First-principles data

* MgZn2N2(11-20) surface in P-3m1, 9.9 Å film: HISS EA 3.1 eV
* CsVSe2 in C2/c, (001) surface, 8.0 Å film: r²SCAN+rVV10 EA 3.8 eV
* PdTl2F6(110) surface in Fm-3m, 12.1 Å film: PBEsol EA 5.6 eV
* Ca2ZrO4(010) surface in Pbam, 4.9 Å film: WC EA 1.0 eV